First-principles data

Electron transport in orthorhombic BaNb$_{2}$O$_{6}$ (No. 51) was studied in HSE06 + spin-orbit coupling, where its (S²σ/τ)_max at room temperature equals 12 ×10¹⁰ W/(m K² s), its (S²σ/τ)_max at T = 600 K equals 24 ×10¹⁰ W/(m K² s) and its (S²σ/τ)_max at T = 900 K equals 37 ×10¹⁰ W/(m K² s). Within r2SCAN+rVV10, monoclinic BaAg$_{2}$SiTe$_{2}$Se$_{2}$ (No. 5) is found to have a mean on-site force constant Φ$_{ii}$ of Ag of 45 N/m, a mean on-site force constant Φ$_{ii}$ of Ba of 52 N/m, a mean on-site force constant Φ$_{ii}$ of Si of 214 N/m, a mean on-site force constant Φ$_{ii}$ of Te of 105 N/m and a mean on-site force constant Φ$_{ii}$ of Se of 109 N/m.